DFT results

Within PET-OMAD-S (machine-learned potential), BiTe [P4/mmm] is found to have an energy difference ΔE vs. the rock salt (B1) structure of 13.39 meV per atom.